DFT results

compound, theory, N(E) within ~0.2 eV of EF [states/eV per atom], spin polarisation of the electronic states near the Fermi level [%], highest spin moment of any atom [μ_B]
rocksalt GdP, LDA (VWN), 0.113, 32.82, 6.937